Computed values

HSE06 run on HgFe2O4 [Fd-3m] finished: net moment = 0.00 μB/atom
r2SCAN+rVV10 run on triclinic CuV2O6 finished: net moment = 0.00 μB/atom
r2SCAN run on Fe2Ge [P-3m1] finished: net moment = 1.54 μB/atom
r2SCAN run on Re2C [P6_3/mmc] finished: net moment = 0.00 μB/atom
r2SCAN+rVV10 run on Ge2Te3 [P-31m] finished: net moment = 0.00 μB/atom
r2SCAN run on ordered MgTe0.75Se0.25 [Pmn2_1] finished: net moment = 0.00 μB/atom
r2SCAN run on ZrTaC2 [R-3m] finished: net moment = 0.00 μB/atom
r2SCAN+rVV10 run on Mg2ZnAs2 [P3m1] finished: net moment = 0.00 μB/atom
r2SCAN+rVV10 run on Al6Ge5 [R-3c] finished: net moment = 0.00 μB/atom
HSE06 run on La2O2Te [I4/mmm] finished: net moment = 0.00 μB/atom
r2SCAN run on SrIr2GaSi [P4/nmm] finished: net moment = 0.00 μB/atom
r2SCAN run on PbMo6Se8 Chevrel phase finished: net moment = 0.00 μB/atom
r2SCAN+U run on Sc2V2O7 [Fd-3m] finished: net moment = 0.18 μB/atom
r2SCAN+rVV10 run on RbBiSe2 [R-3m] finished: net moment = 0.00 μB/atom
r2SCAN run on PbHfS3 [Pnma] finished: net moment = 0.00 μB/atom
r2SCAN+rVV10 run on LiBrO4·3H2O [P6_3mc] finished: net moment = 0.00 μB/atom